{"compound": "monoclinic ZrO2", "space_group": "No. 14", "system": "defect pair of a hafnium-on-zirconium substitution and a chlorine-on-oxygen substitution, charge 0, spin 1/2, on the O site with 3 Zr at a mean 2.09 Å, about C1 symmetry, nucleus: Cl with 1 Hf at 2.42 Å, 2 Zr at 2.44 to 2.59 Å and 3 O at 2.65 to 2.70 Å, part of the defect, 2.44 Å from the atom with the most spin", "method": "PBEsol on HSE06 geometries", "remark": "the sign means little, as η is near 1", "quadrupole coupling eQVzz/h of ³⁵Cl [MHz]": 10.2}